Simulation summary

Compound; Space group; Case; Theory; Result; observed
SnS2; I-42d; (110) surface, 11.7 Å film; r2SCAN meta-GGA; ionization energy 6.78 eV; SnS2 (P-3m1): ionisation energy 6.54 eV
BaGa₄Sn; P3m1, no. 156; (112̄0) face, film 7.1 angstroms in thickness; DFT (PBEsol); density of states within about 0.2 eV of the Fermi level 0.250 states/eV per atom; -